Computed values

c-boron arsenide, ruthenium at an interstitial site, μ_i = μ_i(pure element) for every species; HSE06 (remark: a lower state may be missing; a hybrid suits this metal reservoir poorly; not checked against measurements); defect formation energy at mid-gap 4.56 eV; energetically most favorable charge state, Fermi level halfway between VBM and CBM 0.00 e; defect formation energy at the valence band maximum (q = +1) 4.13 eV; defect formation energy at the valence band maximum (q = 0) 4.56 eV; defect formation energy at the valence band maximum (q = -1) 6.26 eV
diamond cubic Si in Fd-3m, Br on Si's site, with the pure elements as reservoirs; r2SCAN with HSE06 band edges (remark: not checked against measurements); defect formation energy at mid-gap 2.94 eV; energetically most favorable charge state, Fermi level halfway between VBM and CBM 1 e